HSE06 hybrid DFT predicts that BaPbO2 (space group P4/mmm) (lattice parameters set to BaCaO2 values) has a computed minimum direct energy gap of 1.030 eV, a G_VRH of 45.74 GPa, an E_VRH of 121.7 GPa, an elastic stiffness constant C11 of 173.8 GPa, an elastic stiffness constant C12 of 113.2 GPa and an elastic stiffness constant C13 of 69.74 GPa.
r2SCAN meta-GGA gives Nb2RuPt3Si4 (space group P-4m2) (at 15 GPa) an atomic volume of 14.5 Å3/atom.
mBEEF predicts that Ta2CoAl3 (space group P63/mmc) has an atomic volume of 14.2 Å3/atom.
SCAN+rVV10 predicts that FeRh2Al (space group P4/mmm) has a total magnetic moment per atom of 1.10 Bohr magnetons per atom.
r2SCAN meta-GGA predicts that BaCoZnAl (space group R3m) has an atomic volume of 22.8 Å3/atom.
r2SCAN meta-GGA gives Rb3NiO2 (space group P42/mnm) an atomic volume of 24.1 Å3/atom.
MACE-MPA-0 (machine-learned potential) predicts that HfFeIr2Co2Al2 (space group P-4m2) has an E_form of -0.59 eV per atom.
HSE06 hybrid DFT predicts that YbCo2Ga2 (space group I4/mmm) (ε_biax = -3% in the (001) plane) has a computed bandgap of 0.00 eV.
DFT (PBEsol) gives matlockite-type BaFI (space group P4/nmm) (remark: doubtful) a hole effective mass mh* harmonically averaged over directions of 0.855 m0.
DFT (PBEsol) gives cubic SrTiO3 a relative total energy (P4mm phase taken as zero) of 0.09 meV/atom.
PET-OMat-S (machine-learned potential) predicts that Cu2SnSiP4 (space group I-4) has an atomic volume of 19.7 Å3/atom.
r2SCAN meta-GGA predicts that AlVO4 (space group I41/amd) (lattice parameters set to ScVO4 values) has an optical transition energy (median) of 5.993 eV.
r2SCAN meta-GGA gives TaAl2 (space group P6422) (lattice parameters set to TaRu2 values) a computed bandgap of 0.00 eV.
DFT (PBEsol) gives Ti3TaTl2C2 (space group P3m1) (at 4.5 GPa) an atomic volume of 14.6 Å3/atom.
PET-OMat-S (machine-learned potential) predicts that Pt5Cu2Al7 (space group Cmmm) has an E_form of -0.75 eV per atom.
PET-MAD-S 1.6 (machine-learned potential) predicts that NaLiPb2S3 (space group Cm) has a G_VRH of 15.56 GPa, an E_VRH of 38.35 GPa, an isotropic Poisson ratio (VRH) of 0.233, a polycrystalline longitudinal sound velocity of 3.026 km s⁻¹, a polycrystalline shear wave velocity of 1.786 km s⁻¹ and a Debye characteristic temperature from elastic data of 198.1 K.